Calculated properties

compound & system & method & remark & ZPE correction to E$_a$ [eV] & preexponential factor A at 300 °C [s⁻¹] \\
\hline
sulfur out-diffusion at the Si-terminated MnP-type RhSi(011) surface & b < a < c convention, S at 1.3 atoms/nm², hopping from its ground-state site 2.15 to 4.3 Å deep to that within 2.15 Å & rev-vdW-DF2 & not checked against measurements; a whole plane shifted sideways, so it may depend on the slab's size; a lower route may have been missed; rough, as the saddle is mainly a motion of other atoms; the saddle leads to a state with a displaced host atom & -0.03 & 9.3e+12 \\